First-principles data

r2SCAN+U, with Nd³⁺ and U = 5 eV gives Nd$_3$Rb$_3$SeS$_5$ (space group No. 173) (U: 5, valence: 3) a top of the occupied 4f states (r2SCAN+U) of -4.2 eV and a position of the lowest unoccupied 4f level (r2SCAN+U) of 3.1 eV. r2SCAN+U, with Pr³⁺ and U = 5 eV gives Pr$_3$CBr$_5$ (space group No. 12) (U: 5, valence: 3) a top of the occupied 4f states (r2SCAN+U) of -3.4 eV and a position of the lowest unoccupied 4f level (r2SCAN+U) of 2.2 eV.